Computed values

a free-standing (101) film of 6 cation layers cut from tetragonal (P42/nmc) HfO2, indexed on a 3.6 × 3.6 × 5.2 Å cell, with 2 H2O taken up on each face, doped with 2 Gd for Hf and 1 O vacancy per 45 Å² cell, dopants in the outermost cation layer at the face with the lower vacuum level before doping by LDA on r2SCAN+rVV10 geometries (remark: not checked against measurements; includes the doped film's leaving its phase) => energy of solution of bixbyite Gd₂O₃ with formation of monoclinic HfO₂ -0.714 eV per Gd